Computed values

Calculations on Nb8Ni3Ru (C2/m) with DFT (r2SCAN) yield a shortest distance from Ni to its first shell of neighbours of 2.612 Å and a longest distance from Ni to its first shell of neighbours of 2.835 Å.